Simulation summary

Formula  Case  Method  Remark  Thermochemical threshold energy at 0 K [eV]
the gas-phase dissociative electron attachment e⁻ + Si2H5(NiPr2) → SiH3SiHN(CH(CH3)2)2⁻ + H  parent molecule: (diisopropylamino)disilane  PBE0-D3(BJ)//ωB97X-D3(BJ)  not checked against measurements  2.05